Simulation summary

Formula  Space group  Theory  Remark  Mixing enthalpy with respect to P63/mmc Mg3Sn and P63/mmc Mg3Al [meV per atom]
hexagonal intermetallic Mg6AlSn  No. 187  revPBE+D3(BJ)  doubtful  2.843